DFT results

Q: What does r2SCAN meta-GGA give for Rh4Ir5 in I4/mmm?
A: The elastic constant C11 is 625 GPa, the elastic constant C12 is 150 GPa, the elastic constant C13 is 226 GPa, the elastic constant C33 is 554 GPa, the elastic constant C44 is 239 GPa and the elastic constant C66 is 162 GPa.

Q: What does r2SCAN meta-GGA give for Nb8Mn in I4/mmm?
A: The elastic constant C11 is 235 GPa, the elastic constant C12 is 117 GPa, the elastic constant C13 is 108 GPa, the elastic constant C33 is 218 GPa, the elastic constant C44 is 27.0 GPa and the elastic constant C66 is 26.3 GPa.

Q: What does r²SCAN+U give for SrCaMn(PO4)2 in P-1?
A: The elastic constant C44 is 44.8 GPa, the elastic constant C55 is 38.6 GPa, the elastic constant C66 is 29.7 GPa, the elastic constant C14 is 10.0 GPa, the elastic constant C15 is 12.1 GPa and the elastic constant C16 is 4.7 GPa.

Q: What does r2SCAN meta-GGA give for BaIrAsF in P4/nmm?
A: The elastic constant C11 is 164 GPa, the elastic constant C12 is 64.9 GPa, the elastic constant C13 is 57.7 GPa, the elastic constant C33 is 109 GPa, the elastic constant C44 is 47.2 GPa and the elastic constant C66 is 63.0 GPa.

Task: estimate the r²SCAN+U result for SnW3(PO4)6 in P1.
Answer: elastic constant C44 63.5 GPa, elastic constant C55 59.4 GPa, elastic constant C66 47.1 GPa, elastic constant C14 -18.8 GPa, elastic constant C15 -9.3 GPa and elastic constant C16 0.5 GPa

Task: estimate the r²SCAN+rVV10 result for Ba3GaSb in C2/m.
Answer: elastic constant C44 13.0 GPa, elastic constant C55 9.9 GPa, elastic constant C66 8.9 GPa, elastic constant C15 -6.3 GPa, elastic constant C25 -0.9 GPa and elastic constant C35 -3.8 GPa

Task: estimate the r2SCAN meta-GGA result for Sc6PdAs2S3 in C2/m.
Answer: elastic constant C44 81.1 GPa, elastic constant C55 43.3 GPa, elastic constant C66 42.7 GPa, elastic constant C15 18.5 GPa, elastic constant C25 -10.3 GPa and elastic constant C35 -7.9 GPa

Task: estimate the r²SCAN+U result for MgFeIrO6 in P-31c.
Answer: elastic constant C11 301 GPa, elastic constant C12 124 GPa, elastic constant C13 111 GPa, elastic constant C33 233 GPa, elastic constant C44 97.4 GPa and elastic constant C15 -14.2 GPa

Q: What does r2SCAN meta-GGA give for YbNi2Ge2 in I4/mmm?
A: The elastic constant C11 is 184 GPa, the elastic constant C12 is 58.6 GPa, the elastic constant C13 is 88.3 GPa, the elastic constant C33 is 172 GPa, the elastic constant C44 is 53.1 GPa and the elastic constant C66 is 34.1 GPa.

Q: What does r2SCAN meta-GGA give for TiAl in Pmma?
A: The elastic constant C44 is 10.3 GPa, the elastic constant C55 is 71.3 GPa and the elastic constant C66 is 89.3 GPa.

Task: estimate the r2SCAN meta-GGA result for HfTiSbAs in P-3m1.
Answer: elastic constant C11 169 GPa, elastic constant C12 78.7 GPa, elastic constant C13 90.3 GPa, elastic constant C33 186 GPa, elastic constant C44 109 GPa and elastic constant C14 -6.2 GPa

Task: estimate the r²SCAN+rVV10 result for Ba8Rh2Pt in C2/m.
Answer: elastic constant C11 26.4 GPa, elastic constant C12 11.5 GPa, elastic constant C13 4.2 GPa, elastic constant C22 24.9 GPa, elastic constant C23 8.1 GPa and elastic constant C33 20.0 GPa

Q: What does r2SCAN meta-GGA give for Zr2IrCu in Pmc21?
A: The elastic constant C11 is 221 GPa, the elastic constant C12 is 128 GPa, the elastic constant C13 is 134 GPa, the elastic constant C22 is 223 GPa, the elastic constant C23 is 138 GPa and the elastic constant C33 is 163 GPa.

Q: What does r2SCAN meta-GGA give for Ta3Nb4W2 in C2/m?
A: The elastic constant C46 is -0.9 GPa.

Task: estimate the r²SCAN+U result for Cs3Mn3V4O16 in P-1.
Answer: elastic constant C45 -2.9 GPa, elastic constant C46 3.5 GPa and elastic constant C56 1.6 GPa

Task: estimate the r2SCAN meta-GGA result for CaZnP in C2/m.
Answer: elastic constant C44 22.2 GPa, elastic constant C55 42.5 GPa, elastic constant C66 40.2 GPa, elastic constant C15 -3.7 GPa, elastic constant C25 -8.3 GPa and elastic constant C35 6.0 GPa